Simulation summary

## bulk body-centred tetragonal (P42/mnm) GaN
PBEsol on r2SCAN+rVV10 geometries results
remark: not checked against measurements
ΔE vs. bulk WZ (P63mc): 114.1 meV per cation